r2SCAN+rVV10 gives Sc in place of Al at the 180° domain wall on (10-10) in wurtzite AlN (the zigzag inversion boundary IDB*, at +4% biaxial strain across the polar axis, charge 0, one defect per 94 Å² of wall) a shortest scandium bond at the most stable domain-wall position of 2.08 Å, a Bader charge of Sc at its most stable site at the domain wall of 1.91 e, a shortest scandium bond in the energetically preferred domain of 2.08 Å and a Bader charge of Sc in its preferred domain of 1.91 e.